Computed values

SnPt2Zn2O8 (space group #36) / r2SCAN / bulk modulus K 150 GPa